Calculated properties

r²SCAN gives a (101)-oriented surface of PtZn$_{3}$ [Pmmn, orthorhombic] an electron work function of 4.1 eV.
HSE06 predicts that AcAl₂BiO₆ [Imm2] has a theoretical band gap E$_{g}$ of 4.7 eV.
r²SCAN predicts that VOsIrZn [F-43m, cubic] has an average volume per atom of 13 Å³/atom.
r2SCAN+rVV10, at 300 K with vibrations gives SnV$_{2}$I$_{6}$ [P-31m, trigonal] a r2SCAN volume at 300 K including vibrational effects of 36.03 Å³/atom.
the study of adsorption in HSE06+D4 (starting from r2SCAN's structures) gives a (0001)-oriented surface of TmPt$_{9}$Sn$_{2}$ [P-3m1, trigonal] an E$_{ads}$(H) from HSE06+D4 of -0.88 eV, an E$_{ads}$(S) from HSE06+D4 of -1.45 eV and a HSE06+D4 adsorption energy difference (H minus S) of 0.57 eV.
r²SCAN predicts that Na$_{2}$Si(PO$_{4}$)$_{2}$ [P-3, trigonal] has a ΔE$_{f}$ of -2.5 eV atom⁻¹.
PBEsol gives Pt2Ti4N3 [P-3m1] a shear modulus of 120 GPa and a Young's modulus of elasticity of 312 GPa.
r2SCAN+rVV10 gives Cs3Sc3Te2Se4 [P-3m1] a volumetric mass density of 4.94 g cm⁻³, a ΔE vs. competing phases of 20 meV/atom and a cohesion energy of 4.27 eV atom⁻¹.
G0W0 from r2SCAN (with r2SCAN's spin-orbit coupling added) gives AgZn$_{2}$GaTe$_{4}$ [I-42m, tetragonal] a theoretical direct bandgap E$_{g}$,dir (G0W0 with SOC) of 1.63 eV and a theoretical E$_{g}$,dir − E$_{g}$ (G0W0+SOC) of 0.00 eV.
r2SCAN+rVV10 gives Cs$_{2}$TlBiSe$_{3}$ [P2$_{1}$3, cubic] a theoretical band gap E$_{g}$ of 1.8 eV.
r²SCAN predicts that CsCdScSe$_{3}$ [Cmcm, orthorhombic] has a net spin moment of 0.0 μ_B/atom.
r²SCAN predicts that a (10-10)-oriented surface of Bi$_{6}$Al$_{5}$IrW$_{6}$O$_{36}$ [P321, trigonal] has a surface energy σ of 0.8 J/m².
r²SCAN predicts that ScPt$_{3}$ [P6$_{3}$/mmc, hexagonal] has a net spin moment of 0.0 μ_B/atom.
r²SCAN predicts that Ni$_{7}$Al$_{6}$Si$_{2}$ [R-3m, rhombohedral] has a ΔE$_{f}$ of -0.6 eV atom⁻¹.
r²SCAN predicts that LiTmZrSe$_{4}$ [P4$_{1}$22, tetragonal] (remark: 4f moments left out) has a net spin moment of 0.0 μ_B/atom.
r²SCAN gives Mo4N5 [C2/m] a volumetric mass density of 8.23 g cm⁻³, a cohesion energy of 5.69 eV atom⁻¹ and an electronic density of states at the Fermi level N(E$_{F}$) of 0.20 per eV per atom.